Simulation summary

compound  space group  system  method  remark  computed band gap [eV]  measured
cubic AsPdS  P213, #198  (001) face, 11.8 Å film  r2SCAN+SOC  doubtful: the gap is so narrow that the bands may be crossed or inverted  0.08  -
tetragonal Mo3Ta  P4/nmm, #129  -  DFT (r2SCAN)  -  0.00  -
Mg3Ga  R-3m  -  MS-B86bl  -  0.00  -
tetragonal Ag2AuSn2  I4mm, #107  -  DFT (r2SCAN)  -  0.00  -
hexagonal In2Mg6Zn  P-62m, #189  -  rev-vdW-DF2  -  0.00  -
trigonal Al3NbRu6Ti2  P-3m1, #164  -  optPBE-vdW  -  0.00  -
orthorhombic ordered Ga0.5Al0.5Sb  Pca21, #29  (100) face, 15.0 Å film  HSEsol  -  0.65  -
monoclinic AgCdGaTe3  Cm, #8  (010) face, 4.4 Å film  HISS+SOC  -  2.75  -
rhombohedral AgBa2Sr  R3m, #160  (11-20) face, 6.8 Å film  hybrid DFT (HSE06)  -  0.00  -
tetragonal BeTe4Zn3  I-42m, #121  (100) face, 14.9 Å film  HISS  -  2.00  -
rhombohedral neptunyl(VI) fluoride  R-3m, #166  two-dimensional crystal, 1 layer  rev-vdW-DF2  doubtful  0.00  -
hexagonal GeIr2Mg4Si  P-6m2, #187  (11-20) face, 4.2 Å film  DFT (PBEsol)  -  0.00  -
cubic CdPd3  Pm-3m, #221  -  LAK  -  0.00  -
Sb2Se3S  Cm  -  TM  -  0.94  -
anatase TiO2  I41/amd  (101) surface, 3.5 Å film  PBEsol+DMFT  -  4.59  bulk TiO2 (anatase, I41/amd): band gap 3.2 eV (bulk value)
Al5PAsSb3  R3m  (11-20) surface, 8.4 Å film  hybrid DFT (HSE06)  -  1.46  -